Simulation summary

With r2SCAN+rVV10//rev-vdW-DF2, we obtain for the reaction HCHO* → HCO* + H* on Ru(0001) precovered with 1.9 chd per nm² (1.59 nm² cell, chd: 1,3-cyclohexadiene) (remark: not checked against measurements; an adsorbed state may be short-lived) a surface reaction energy ΔE, each adsorbate in its own cell of -0.50 eV.